{"compound": "reaction MoCp(CO)2(NO)* → MoCp(CO)2* + NO* on Mo(321) precovered with 10.8 H per nm²", "system": "1.67 nm² cell", "method": "harmonic transition-state theory on rev-vdW-DF2", "remark": "this method missed its lab check on clean surfaces' barriers; a lower path, on which other bonds change too, may exist; may be too fast, as any rise to the separated fragments isn't counted", "log10 of the reactive sticking coefficient at 300 °C, neglecting site blocking by the layer": 0.0}